Computed values

1. Si₂CGe [Pmm2, No. 25], substitutional tin impurity at the silicon site (site 6 of 6), site fraction 1/24: r²SCAN-L density of states within about 0.4 eV of the Fermi level 0.102 states/eV per atom
2. Sc₄Ir₃Ag [R-3m, No. 166], neutral silver antisite on the iridium site (14-fold site), supercell of 32 atoms: TASK density of states within about 0.4 eV of the Fermi level 0.425 states/eV per atom